Computed values

LDA on rescaled PBEsol geometries run on NiSi2, (111) surface, fluorite structure, unreconstructed, terrace ending in a whole Si-Ni-Si layer (remark: not checked against measurements) finished: vacuum work function = 4.7 eV